First-principles data

formula	space group	system	method	remark	total energy with respect to the R3m structure [meV/atom]
2H-SiC	P63mc	initially wurtzite	DFT (PBE)	doubtful: it includes the strain energy of another functional's geometry	3.48
ordered Mg0.5Zn0.5O	P3m1	-	rigid-ion Morse (force field)	-	-22.06
4H-CdI2	P63mc	-	PBE+D3	-	-1.12
ordered Si0.5Sn0.5	F-43m	-	DFT-LDA	doubtful: it includes the strain energy of another functional's geometry	-2.22
zinc-blende ZnS	-	-	DFT (PBEsol)	-	-1.35